cubic tin telluride (space group Pm-3m), 119Sn Mössbauer parameters by r2SCAN+rVV10 => isomer shift at Sn nuclei (CaSnO3 or SnO2 standard) 3.42 mm/s, Sn quadrupole splitting 0.00 mm/s